First-principles data

Compound, Space group, Case, Method, Electron work function [eV]
BaTiSe3, P6_3/mmc, (10-10) surface, r2SCAN+rVV10, 4.29
UIr2Ge2, P4/nmm, (112) surface, r2SCAN meta-GGA, 4.17
VMo4Si3, I4/mcm, (101) surface, r2SCAN meta-GGA, 4.35
Pr12Ni6Ge, Im-3, "(211) surface, non-spin-polarized", r2SCAN meta-GGA, 2.77